Within DFT (r2SCAN), tetragonal La₂Pt₄SnSb₃ (space group P4̄m2, #115) is found to have an interband ε2 at 3 eV of 12 and an interband ε2 at 5 eV of 7.9.

tetragonal Cu₂NbGe (space group P4/mmm, #123) was studied in DFT (r2SCAN), where its interband ε2 at 3 eV equals 19 and its interband ε2 at 5 eV equals 12.

orthorhombic BaZn₂F₇ (space group Cmmm, #65) was studied in DFT (r2SCAN), where its interband ε2 at 0.5 eV equals 7.9, its interband ε2 at 0.75 eV equals 3.7, its interband ε2 at 1 eV equals 2.1, its interband ε2 at 1.25 eV equals 1.8, its interband ε2 at 1.5 eV equals 1.5 and its interband ε2 at 2 eV equals 0.75.

Within DFT (r2SCAN), cubic HfFePdAl (space group F4̄3m, #216) is found to have an interband ε2 at 3 eV of 12 and an interband ε2 at 5 eV of 11.

Within DFT (r2SCAN), L10 CrPt is found to have an interband ε2 at 3 eV of 21 and an interband ε2 at 5 eV of 7.3.

rhombohedral KLi₂Ga₂Ge₂ (space group R3̄m, #166) was studied in DFT (r2SCAN), where its interband ε2 at 3 eV equals 14 and its interband ε2 at 5 eV equals 7.6.

orthorhombic La₂RhPtGe₄ (space group Amm2, #38) was studied in DFT (r2SCAN), where its interband ε2 at 3 eV equals 11 and its interband ε2 at 5 eV equals 9.3.

tetragonal Cu₂AsS₄ (space group I4̄2m, #121) was studied in DFT (r2SCAN), where its interband ε2 at 0.5 eV equals 14, its interband ε2 at 0.75 eV equals 4.9, its interband ε2 at 1 eV equals 3.7, its interband ε2 at 1.25 eV equals 1.7, its interband ε2 at 1.5 eV equals 1.1 and its interband ε2 at 2 eV equals 5.6.

Within DFT (r2SCAN), tetragonal Sr₂AgGa₄Ge₃ (space group P4̄m2, #115) is found to have an interband ε2 at 0.5 eV of 96, an interband ε2 at 0.75 eV of 32, an interband ε2 at 1 eV of 24, an interband ε2 at 1.25 eV of 26, an interband ε2 at 1.5 eV of 23 and an interband ε2 at 2 eV of 24.

Within DFT (r2SCAN), rhombohedral ordered CaMg₁.₅Zn₀.₅ (space group R3̄m, #166) is found to have an interband ε2 at 0.5 eV of 62, an interband ε2 at 0.75 eV of 48, an interband ε2 at 1 eV of 38, an interband ε2 at 1.25 eV of 22, an interband ε2 at 1.5 eV of 17 and an interband ε2 at 2 eV of 5.3.

Ti3Sb (space group Pm-3n) was studied in DFT (r2SCAN), where its interband ε2 at 3 eV equals 11 and its interband ε2 at 5 eV equals 7.2.

Within r2SCAN+rVV10, rhombohedral AcHI (space group R3̄m, #166) is found to have an interband ε2 at 3 eV of 1.4 and an interband ε2 at 5 eV of 5.6.

Hf4AlAs (space group I422) was studied in DFT (r2SCAN), where its interband ε2 at 0.5 eV equals 50, its interband ε2 at 0.75 eV equals 32, its interband ε2 at 1 eV equals 33, its interband ε2 at 1.25 eV equals 23, its interband ε2 at 1.5 eV equals 19 and its interband ε2 at 2 eV equals 18.

Within DFT (r2SCAN), tetragonal ScMgIn₆ (space group P4/mmm, #123) is found to have an interband ε2 at 0.5 eV of 145, an interband ε2 at 0.75 eV of 81, an interband ε2 at 1 eV of 64, an interband ε2 at 1.25 eV of 48, an interband ε2 at 1.5 eV of 38 and an interband ε2 at 2 eV of 23.

cubic La₄PdGa₁₂ (space group Im3̄m, #229) was studied in DFT (r2SCAN), where its interband ε2 at 0.5 eV equals 87, its interband ε2 at 0.75 eV equals 61, its interband ε2 at 1 eV equals 47, its interband ε2 at 1.25 eV equals 44, its interband ε2 at 1.5 eV equals 38 and its interband ε2 at 2 eV equals 33.

cubic TiNbMnFe (space group F4̄3m, #216) was studied in DFT (r2SCAN), where its interband ε2 at 0.5 eV equals 28, its interband ε2 at 0.75 eV equals 19, its interband ε2 at 1 eV equals 18, its interband ε2 at 1.25 eV equals 22, its interband ε2 at 1.5 eV equals 29 and its interband ε2 at 2 eV equals 38.

hexagonal W₂N (space group P6₃/mmc, #194) was studied in DFT (r2SCAN), where its interband ε2 at 0.5 eV equals 14, its interband ε2 at 0.75 eV equals 13, its interband ε2 at 1 eV equals 14, its interband ε2 at 1.25 eV equals 15, its interband ε2 at 1.5 eV equals 14 and its interband ε2 at 2 eV equals 18.

Within DFT (r2SCAN), orthorhombic ScZnIn₂ (space group Ama2, #40) is found to have an interband ε2 at 0.5 eV of 50, an interband ε2 at 0.75 eV of 43, an interband ε2 at 1 eV of 56, an interband ε2 at 1.25 eV of 50, an interband ε2 at 1.5 eV of 39 and an interband ε2 at 2 eV of 29.

SrAuSn2 (space group P21/m) was studied in DFT (r2SCAN), where its interband ε2 at 0.5 eV equals 46, its interband ε2 at 0.75 eV equals 33, its interband ε2 at 1 eV equals 22, its interband ε2 at 1.25 eV equals 17, its interband ε2 at 1.5 eV equals 14 and its interband ε2 at 2 eV equals 15.

Within DFT (r2SCAN), Sc3HfZn4 (space group P4/mmm) is found to have an interband ε2 at 0.5 eV of 29, an interband ε2 at 0.75 eV of 7.9, an interband ε2 at 1 eV of 12, an interband ε2 at 1.25 eV of 20, an interband ε2 at 1.5 eV of 24 and an interband ε2 at 2 eV of 20.

rhombohedral Sr₃Pd₈Au (space group R3̄m, #166) was studied in DFT (r2SCAN), where its interband ε2 at 3 eV equals 9.5 and its interband ε2 at 5 eV equals 4.7.

Within DFT (r2SCAN), Li3Hg2Tl (space group P4/mmm) is found to have an interband ε2 at 0.5 eV of 54, an interband ε2 at 0.75 eV of 30, an interband ε2 at 1 eV of 37, an interband ε2 at 1.25 eV of 28, an interband ε2 at 1.5 eV of 13 and an interband ε2 at 2 eV of 9.6.

Within DFT (r2SCAN), monoclinic Zr₂Rh₂Ge (space group C2/c, #15) is found to have an interband ε2 at 0.5 eV of 74, an interband ε2 at 0.75 eV of 52, an interband ε2 at 1 eV of 42, an interband ε2 at 1.25 eV of 33, an interband ε2 at 1.5 eV of 30 and an interband ε2 at 2 eV of 24.

HfNb2Mo3 (space group P4/mmm) was studied in DFT (r2SCAN), where its interband ε2 at 0.5 eV equals 94, its interband ε2 at 0.75 eV equals 53, its interband ε2 at 1 eV equals 40, its interband ε2 at 1.25 eV equals 29, its interband ε2 at 1.5 eV equals 18 and its interband ε2 at 2 eV equals 18.